DFT results

substitutional F at the O site in amorphous InGaZnO4; HSE06 (remark: a learned potential made the glass; not checked against measurements; some sites trap no further electrons; some of its traps are shallow in r2SCAN, and may ionise in a larger cell); standard deviation of the ε(+1/-1) transition level across defect sites 0.39 eV